Simulation summary

4H-SiC, fluorine–carbon defect pair (F$_\text{i}$–C$_\text{i}$), 4H polytype, charge -2, spin 1/2, about Cs symmetry, nucleus: Si with 5 C at 1.90 to 1.93 Å, 1.93 Å from the atom with the most spin
functional: hybrid DFT (HSE06)
net spin on the atom (in its Voronoi cell): 0.061 electrons
net s spin on the atom (in its PAW sphere): -0.005 electrons
net p spin on the atom (in its PAW sphere): -0.002 electrons
net d spin on the atom (in its PAW sphere): 0.043 electrons